Calculated properties

At the revTPSS level, tetragonal gamma-AlLiO2(001) surface (7.8 Å thick) shows an ionisation energy of 6.29 eV.
Experimentally, GaN (P63mc) has an electronic permittivity of 5.3. At the PBE level, rock-salt GaN (remark: doubtful) shows a mean electronic dielectric constant ε∞ of 8.005.
In experiments on In2O3 (bixbyite, Ia-3), the band gap is 2.7 eV (indirect, from optical absorption, approximate). At the LDA level, In2O3 (C2/c, #15) shows a calculated VBM–CBM gap of 1.15 eV.
At the r²SCAN level, the (11-20) surface of B2NP (R3m) (8.7 Å film) shows an electron affinity (EA) of 4.43 eV.
According to PBEsol, ordered ZnS0.2Se0.8(100) surface (I-4m2, #119) (7.9 Å thick) has an electron affinity (EA) of 3.77 eV.
According to PBE0@PBE, the (11-20) surface of NaYS2 (R-3m) (6.0 Å film) has an ionisation energy of 5.60 eV.
At the PBE level, aragonite-type CO3Sr(010) surface (10.3 Å thick) shows an ionisation energy of 5.98 eV.
According to vdW-DF2, the (110) surface of Cs2Au2Br3Cl3 (Fmm2) (12.0 Å film) (remark: doubtful: the k-mesh, or the interpolation on it, may be too coarse) has an ionisation energy of 6.63 eV.
At the PET-MAD-S 1.6 (machine-learned potential) level, a Na_Zr center (site 1 of 2) in ordered Hf0.25Zr0.5Ti0.25Si (Pm, #6) (1 out of 8) shows a substitution energy E_sub of 3.18 eV.
According to RPBE, Cd2Te3Zn(010) surface (Imm2, #44) (20.2 Å thick) has a surface energy per unit area of 0.18 J m-2.
At the rSCAN level, a Pb_Te^× center (site 2 of 2) in ordered PbSe0.5Te0.5 (P-1, #2) (24-atom cell, μi = μi(pure element)) (remark: doubtful: it includes the strain energy of another functional's geometry) shows a formation enthalpy of 2.42 eV.
At the PBE level, CGeSi4(11-20) surface (P3m1, #156) (5.4 Å thick) (remark: doubtful: it includes the strain energy of another functional's geometry) shows a surface energy per unit area of 0.73 J m-2.
According to PBEsol, a Vac_Y^× center (site 1 of 2) in AlN4Sc2Y (P2, #3) (32-atom cell, μi = μi(pure element)) (remark: doubtful: it includes the strain energy of another functional's geometry) has a formation enthalpy of 8.70 eV.
At the PBEsol level, a Cr_Sn center in HfS4Sn (Imma, #74) (1 out of 4) shows a unit cell dimension a of 7.172 Å, a b-axis lattice constant of 7.212 Å, a lattice parameter c of 10.20 Å, an average bond length at the dopant site (6 nearest neighbors) of 2.385 Å and a relative change in volume per atom of -3.846 %.
At the SCAN level, a 2D sheet of ordered Sb2Se1.5Te1.5 (C2/m, #12) (1-layer slab) (remark: doubtful: it includes the strain energy of another functional's geometry) shows an enthalpy of formation of -0.14 eV per atom.
According to HSE06@PBE, Al2InP3(100) surface (Cmc2_1, #36) (12.0 Å thick) has an ionisation energy of 6.18 eV.